DFT results

| Crystal | Symmetry | Case | Theory | Remark | Result |
|---|---|---|---|---|---|
| RhBi3 | Pnma | r2SCAN structure, axes b < a < c | r2SCAN + Boltzmann transport with a constant relaxation time | this method missed its lab check on Hall coefficients for a constant mean free path; without dispersion, so weakly bound layers or chains may lie too far apart; the mean Hall coefficient's sign depends on the scattering that is assumed; so anisotropic that a polycrystal's value can lie far from the mean | ordinary Hall coefficient for B ∥ a and ωcτ ≪ 1 at 295 K (RH < 0 for electrons) -2.60 ×10⁻¹⁰ m³/C; ordinary Hall effect (OHE) coefficient in a weak b-axis magnetic field at 295 K (negative for electrons) -0.254 ×10⁻¹⁰ m³/C; low-field ordinary Hall coeff. (295 K, B ∥ c, n-type negative) 1.92 ×10⁻¹⁰ m³/C; orientation-averaged normal Hall coefficient at 295 K (low field, negative for n-type conduction) -0.313 ×10⁻¹⁰ m³/C |
| amorphous InGaZnO4 | - | O atom (bonded to 1 In, 1 Ga and 2 Zn; 3.82 Å from the defect) at interstitial H (charge -1; as a hydroxyl; nearest metals In at 2.4 Å, Zn at 2.5 Å, Ga at 2.6 Å, Zn at 2.9 Å and In at 3.0 Å) | HSE06 on r2SCAN geometries | such values missed their lab check; a learned potential made the glass; the structure isn't a minimum in HSE06; it may ionize in a larger cell; metals trap two of the electrons, and in HSE06 such forms are almost never as stable as charge +1 | ¹⁷O NMR quadrupolar coupling parameter C_Q 3.09 MHz |
| electron-induced loss of a singly charged chlorine cation from gas-phase ZnCl2(C2H4) leaving neutral ZnCl(C2H4) and 2 free electrons | - | - | r2SCAN-D4//ωB97X-D3(BJ) | not checked against measurements | thermochemical threshold Eth(0 K) 17.07 eV |
| bare (110) face of tungsten | - | reaction Hf(OtBu)4 → C16H35HfO4* + H* (by C-H scission; Hf(OtBu)4 = tetrakis(tert-butoxo)hafnium) at a full inhibitor layer of ethanol (bound by EtOH → C2H5O* + ½ H2; 6.7 per nm²), surface cell area 1.48 nm² | r2SCAN+rVV10 | an unconfirmed saddle | dTS(C–H), reacting atoms 1.89 Å; dTS(H–W), reacting atoms 2.02 Å; dTS(C–W), reacting atoms 3.34 Å |
| Pt_Ta in TaSi2(10-12) (Si-terminated, site depth 0.8 Å) | - | - | rev-vdW-DF2 | - | h_Pt above the clean-surface top atomic plane -1.04 Å; off-centre displacement of the platinum atom 0.26 Å; distance from the platinum atom to its nearest silicon neighbor 2.43 Å; Bader charge on Pt -1.25 e; maximum host-atom displacement 0.15 Å |
| amorphous mixed oxide of indium, gallium and zinc in the atomic proportions 4:2:3 | - | O atom (neighbours Zn at 1.93 Å (which has 4 O), Zn at 2.06 Å (4 O), Zn at 2.07 Å (4 O), In at 2.18 Å (5 O); 2.58 Å from the defect) at an O vacancy (charge +2; the missing O was bonded to 2 In and 2 Zn; nearest metals In at 2.2 Å, Zn at 2.3 Å, Zn at 2.4 Å, In at 2.5 Å and In at 3.4 Å) | LAK on r2SCAN geometries | such values missed their lab check; a learned potential made the glass | ¹⁷O NMR quadrupolar coupling parameter C_Q 2.87 MHz; asymmetry parameter of the nuclear quadrupole interaction 0.40 |
| the aqueous equilibrium H2O2 ⇌ HO2⁻ + H⁺ | - | ligand, in any protonation state: peroxide | DLPNO-CCSD(T)/CBS//B3LYP-D4 plus ωB97M-V/SMD solvation with no outer waters and a literature proton hydration energy | the same calculation in ωB97M-V/SMD missed its lab check; the method's mean absolute error on like measurements is 3.2 log units | dissociation constant (pKa, 25 °C) 19.6 |
| TS for gas-phase activation of CH4 by PtCl2(CO)2 via oxidative addition to form PtH(CH3)Cl2(CO)2 | - | on the singlet potential energy surface | ωB97X-D3(BJ) | - | magnitude of ν_imag 917 cm^-1; Hirshfeld fragment charge (first reactant) -0.08 e |
| HfO2 | P21/c, no. 14 | monoclinic baddeleyite phase, a < b < c, β = 100°, sheared on the (011) plane in the [-100] direction, other stresses relaxed to zero | HSE06 on r2SCAN geometries | on a coarse k-mesh that may miss the band edges | Eg at σ_max(r2SCAN) 5.45 eV |
| amorphous In-Ga-Zn oxide (In:Ga:Zn = 2:1:2) | - | In atom (bonded to 5 O; to 6 O without the defect; 3.75 Å from the defect) at an O vacancy holding two H (charge 0; as two H on metals; the missing O was bonded to 2 In, 1 Ga and 1 Zn; nearest metals Zn at 1.9 Å, In at 2.2 Å, Ga at 2.3 Å, In at 2.6 Å and Zn at 3.1 Å) | LAK on r2SCAN geometries | such values missed their lab check, which had only other elements; a learned potential made the glass; includes a lasting rearrangement of the glass | quadrupole coupling constant C_Q of ¹¹⁵In -334 MHz |
| In2O3 (Ia-3) with H on 4.17% of the O sites (1.9×10²¹ cm⁻³) | - | periodic array of neutral dopants, at the undoped r2SCAN lattice, no spin-orbit coupling | TASK on r2SCAN geometries | the same calculation in HSE06 missed its lab check | electron effective mass from the plasma frequency 0.557 m_0; bare plasma frequency ωp 2.17 eV |
| Pca21-phase HfO2 with silicon on 3.12% of its cation sites and charge-uncompensated vacancies on 1.56% of its O sites | - | zero stress, single Hf31SiO63 SQS, single domain, axis 1 ∥ long axis, axis 3 ∥ P (fluorite reference) | HSE | not checked against measurements | C44 92 GPa; C55 80 GPa; C66 117 GPa |
| ferroelectric LiTaO3 | R3c, no. 161 | tungsten incorporated on the lithium sublattice | r2SCAN with HSE06 band edges | spin-orbit coupling matters here, and is left out; less sure for a partly filled d or f shell; the host's gap is unsure | E(2+/+) - E_VBM 4.17 eV; E_CBM - E(2+/+) 1.26 eV; E(+/−) - E_VBM 4.37 eV; E_CBM - E(+/−) 1.07 eV |
| Si-I | - | fluorine interstitial complexed with zinc on a lattice site, charge state -1, C1 symmetry | HSE06 at r2SCAN's lattice | - | d(F–Si) at the defect (64-atom host supercell, 1 k-point) 1.631 Å |
| dehydrated amorphous SiO2 with 1.4 free OH groups per nm² and strained, exposed Si atoms | - | reaction O-H* + Ge2H6 → O-GeH3* + GeH4, supercell area 1.45 nm², p_gas = 10 Pa | transition-state theory on ωB97M-V//r2SCAN+rVV10 | r2SCAN+rVV10 missed its lab check on sticking probabilities; one patch of a glass that a learned potential made; the slab has a lower form; with estimated vibrations | common logarithm of the forward reaction rate coefficient (per second, from the adsorbed state) at 250 °C -10.9 |
| B-Ta2O5 | - | carbon incorporated on the tantalum sublattice, μi = μi(pure element) for every species | r2SCAN with HSE06 band edges | not checked against measurements | E_form (EF at midgap) 8.19 eV; most stable charge state with the Fermi level at midgap -1 e |
| rutile TiO2 with 2 Al for Ti and 1 O vacancy in 16 formula units | - | lowest arrangement found, (110) film strained 50% of the way to the lattice of RuO2, space group Cm | DD-PBE0 on r2SCAN+rVV10 geometries | not checked against measurements; the rutile cell can't hold a distortion that may lower it; for one orientation of the dopants | calculated band gap 3.4 eV |
| aqueous conversion of [Cu(C5H5N)(H2O)2]⁺ (T-shaped, singlet, ligand bound by 1 ring N) to [Cu(C5H5N)(H2O)3]⁺ (tetrahedral, singlet, ligand bound by 1 ring N) | - | balanced by liquid water; ligand, in any protonation state: pyridine | ωB97M-V/SMD//B3LYP-D4 with 12 explicit outer waters and a learned potential's vibrations | not checked against measurements; unsure by about 10 kJ/mol | standard Gibbs free energy change at 25 °C 2.0 kJ mol⁻¹ |
| Si4O5N2 on Si(001) | - | O atom (bonded to 2 Si at 1.62 to 1.64 Å with an angle of 123°; 0.4 Å from the defect's centre; 1.4 Å into the amorphous Si4O5N2 from the interface) at an N vacancy (charge 0; spin moment 1 μB; 1.0 Å into the amorphous Si4O5N2 from the interface) in a stack | HSE | one small model of the interface; atoms move off their sites | ground-state IAO charge of O -0.91 e |
| 4H-SiC | P63mc, no. 186 | antimony incorporated on the carbon sublattice, polytype 4H, hexagonal C lattice position, uncharged, paramagnetic with 1 unpaired e⁻ | HSE | from a small supercell, whose images affect the defect strongly | on-site force constant of Sb along the softest direction 27.1 eV/Å²; middle eigenvalue of the on-site force-constant matrix of Sb 28.0 eV/Å²; on-site force constant of Sb along the stiffest direction 28.3 eV/Å² |
| gas-phase reaction BEt3 + H2O → BEt2(OH) + C2H6 | - | - | PBE0-D3(BJ) | not checked against measurements; the barrier from the reactants' complex may be much higher | HTS − ΣH(separated reactants) at 298 K, one step 75.5 kJ mol⁻¹; entropy of the transition state relative to the separated reactants at 298 K and 1 bar, single step -157 J/(mol K) |
| Al_Zn + H near the interface of amorphous Al2O3 on amorphous InGaZn4O7 | - | a-InGaZn4O7 side of interface 1, d = 0.1 Å | r²SCAN | one site in one model; one charge is only metastable; the passivant doesn't stay bonded at the defect; its depth differs with its charge; the same calculation in HSE06 missed its lab check | thermodynamic transition level ε(+2/+1) relative to the valence band maximum of amorphous InGaZn4O7 4.08 eV |
| monoclinic (P21/c) Hf0.5Zr0.5O2 | - | clamped to the polar phase's (001) plane at 0% biaxial strain, in its own lowest orientation, one quasi-random Hf16Zr16O64 cell | HSE06 on r2SCAN+rVV10 geometries | not checked against measurements | offset of the highest occupied level from that of the polar Pca2_1 film, aligned at the anions -0.06 eV; conduction band minimum relative to that of the polar Pca21 film (aligned at the anions) -0.31 eV |
| single Mg atom on bicrystalline freestanding monolayer h-BN, 21.8° tilt boundary, 5-7 ring structure with N-N bonds | - | where the adatom comes to rest after approaching the upper face | r2SCAN+rVV10 | - | Bader charge of Mg 0.08 e; Hirshfeld moment on Mg 0.00 μB; N↑ − N↓ 0 μB; minimum Mg–N separation 3.61 Å; minimum Mg–B separation 3.73 Å |